cubic aluminum phosphide was studied in HSE06 with spin-orbit coupling, where its topological band gap by HSE06 equals 0.00 eV.
Zr2S3 (Fddd) was studied in r²SCAN, where its formation energy equals -1.86 eV per atom.
Within r²SCAN+D4, Sc<sub>3</sub>BiTe<sub>2</sub> (Immm, no. 71) is found to have a formation energy of -1.16 eV per atom.
Within r²SCANh, TaLiO<sub>2</sub> (P6<sub>3</sub>/mmc, no. 194) is found to have a static dielectric constant of 13.8.